DFT results

Calculations on ilmenite-type CuVO3 [R-3] with r2SCAN+rVV10 yield a formation energy per atom of -1.97 eV/atom.
Calculations on Hf3N [P6322, no. 182] with r2SCAN meta-GGA yield a formation energy per atom of -1.05 eV/atom.
With r2SCAN meta-GGA, we obtain for MgC2O4 [P21/c] a formation energy per atom of -1.78 eV/atom. Experiment gives MgC2O4 (phase not stated) a formation enthalpy of -1269 kJ/mol, or -1.8789 eV/atom (298 K).
With r2SCAN meta-GGA, we obtain for yavapaiite-type SrGe(PO4)2 [C2/m, no. 12] a formation energy per atom of -2.55 eV/atom.
Calculations on Ca5Bi3 [P63/mcm] with r2SCAN+rVV10 yield a formation energy per atom of -1.04 eV/atom.
With r2SCAN meta-GGA, we obtain for ScHf2Sb [I-4, no. 82] a formation energy per atom of -0.52 eV/atom.
Calculations on Y3C [R-3m] with rev-vdW-DF2 yield a formation energy per atom of -0.21 eV/atom.
Calculations on In2S5 [C2/m, no. 12] with r2SCAN+rVV10 yield a formation energy per atom of -0.33 eV/atom.